Calculated properties

SCAN predicts that tetragonal Cu2CaO2 (I4_1/amd) has a computed bandgap of 1.79 eV.